Simulation summary

hexagonal boron nitride in P-6m2, two-dimensional (2D) nanosheet, 1 layer by revPBE => ionization potential 5.73 eV
2H-molybdenum ditelluride in P63/mmc, two-dimensional (2D) nanosheet, 4 layers by r²SCAN+rVV10 => ionization potential 4.97 eV [observed: MoTe2 (P63/mmc): ionisation energy = 4.9 eV ((0001) face, photoemission)]
monoclinic zirconium dioxide, (010)-oriented surface, 10.4 Å film by DFT-LDA (remark: doubtful: the cell's symmetry or starting geometry may have kept it from a lower structure) => ionization potential 3.81 eV
chalcopyrite CuInS2 in I-42d, (110) surface, 7.9 Å film by GGA-PBEsol => ionization potential 5.16 eV [observed: CuInS2 (I-42d): ionisation energy = 5.05 eV]
Al4Ga2Te3Se3, Pb substituting for Ga (next to 1 Al and 3 Se) in a sheet, 25% Pb by HSE (remark: doubtful) => ionization potential 4.88 eV
alpha-SnO in P4/nmm, sheet, 2 layers by BLYP => ionization potential 4.33 eV [observed: SnO (P4/nmm): ionisation energy = 4.65 eV (film, p-type, measured in air, photoelectron spectroscopy in air)]
scheelite-type zirconium germanate, (001)-oriented surface, 10.5 Å film by HSE06@PBE => ionization potential 8.75 eV
rhombohedral InYTeSe in R3m, (11-20)-oriented surface, 4.2 Å film by GGA-PBEsol => ionization potential 5.01 eV
α-tin(II) sulfide in Pnma, (010)-oriented surface, 6.0 Å film by GGA-PBEsol => ionization potential 5.25 eV [observed: SnS (Pnma): ionisation energy = 4.71 eV (single crystal, 300 K, XPS)]
rhombohedral ordered Mg0.5Cd0.5S0.5Te0.5 in R3m, (11-20)-oriented surface, 6.5 Å film by DFT-LDA => ionization potential 5.75 eV
rhombohedral GST124 in R3m, two-dimensional (2D) nanosheet, 2 layers by HSE (remark: doubtful: the k-points may have missed a band edge, or a crossing of bands) => ionization potential 5.47 eV
orthorhombic In3PAsSb in Imm2, (100)-oriented surface, 6.6 Å film by GGA-PBE => ionization potential 4.67 eV
rhombohedral Mg2PBr in R3m, (11-20)-oriented surface, 12.7 Å film by GGA-PBE => ionization potential 5.10 eV
magnesium silicon arsenide, (11-20) slab, about 10 Å thick (on the ordered crystal's own axes) by GGA-PBE => ionization potential 4.66 eV
hexagonal ordered InSe0.5S0.5 in P63mc, two-dimensional (2D) nanosheet, 1 layer by PW91 (remark: doubtful) => ionization potential 6.17 eV
trigonal ordered In0.5Al0.5Sb0.5As0.5 in P3m1, (11-20)-oriented surface, 19.7 Å film by PBEsol0 => ionization potential 5.55 eV